Simulation summary

Calculations on In4Sn4BiSb3 (space group P-43m, #215) with DFT (PBEsol) (remark: doubtful) yield an average DOS within approximately ±0.4 eV of the Fermi level of 0.337 states/eV per atom.
With DFT (PBEsol), we obtain for the (11-20) surface of NaF3 (space group R-3m) (7.4 Å film) an E_vac − E_VBM of 7.97 eV.
Calculations on a neutral nitrogen-site vacancy (site 2 of 3) in Ti3CrCN3 (space group R3m, #160) (32-atom supercell, referenced to the pure elements) with HSE06 hybrid DFT (remark: doubtful: it includes the strain energy of another functional's geometry) yield an E_form of 2.50 eV.
With DFT (PBEsol), we obtain for a neutral boron-site vacancy in In2AlBSb4 (space group P1, #1) (32-atom supercell, referenced to the pure elements) an E_form of -1.54 eV.
With HSE06 hybrid DFT, we obtain for the (010) surface of Ge2SeTe (space group Cm) (6.1 Å film) a calculated bandgap of 1.15 eV.
With HSE06 hybrid DFT, we obtain for RuInO4 (space group P2/c, #13) (remark: not the ground state) a maximum local spin moment of 1.717 μ_B.
Calculations on FrKScAgCl6 (space group F-43m, #216) with r2SCAN meta-GGA yield a V/N of 28.3 Å3/atom.
With MGGAC, we obtain for the (110) surface of Ta2VFe (space group P4/mmm) (6.5 Å film) a net magnetic moment μ of 0.64 Bohr magnetons per atom.
With DFT (PBEsol), we obtain for a TaRh2(0 0 1) slab (space group I4_1/amd, #141) (t_film = 6.0 Å) an average DOS within approximately ±0.2 eV of the Fermi level of 0.627 states/eV per atom.
With HSE06 hybrid DFT, we obtain for In6Al4P7NAs2 (space group Pm, #6) a calculated bandgap of 0.49 eV.
With DFT (PBEsol), we obtain for a neutral Al-on-Ga antisite in GaAl3P4 (space group Pmm2) (under -0.75% of biaxial strain in the (100) plane ({110} on the underlying cubic axes), 32-atom cell) a median energy of optical transitions of 4.596 eV.
With HSEsol, we obtain for a Ta2Pd4Au3(1 0 0) slab (space group C2/m, #12) (t_film = 8.4 Å) a calculated bandgap of 0.00 eV.